Calculated properties

compound  symmetry  functional  result
AuCu2Sn  Amm2  MACE-MPA-0 (machine-learned potential)  Hill shear modulus 11.05 GPa; E_VRH 31.82 GPa; polycrystalline Poisson's ratio ν (Hill average) 0.440
ordered Hf0.5Zr1.5Al  P-3m1, no. 164  PET-OMAD-S (machine-learned potential)  Hill shear modulus 52.11 GPa; E_VRH 133.4 GPa; highest Γ-point phonon frequency of the simulation cell 304.4 cm-1; formation energy referenced to the P63/mmc phases of Zr2Al and Hf2Al -4.583 meV per atom; polycrystalline Poisson's ratio ν (Hill average) 0.280; aggregate compressional wave velocity VP 4.907 km s⁻¹